bare monoclinic ZrO2(-111), recoil ejection of O from the surface, kick along the outward normal to the O atom, which has 3 O-Zr bonds to the surface and lies 0.45 Å below the highest atom, 1.33 nm² cell at 0 K
functional: r²SCAN
mean length of its O-Zr bonds to the surface (before the kick): 2.16 Å
pre-recoil Bader charge Q_B of the O that receives the kick: -1.32 e
pre-recoil average Bader net charge of the zirconium atoms bonded to it: 2.63 e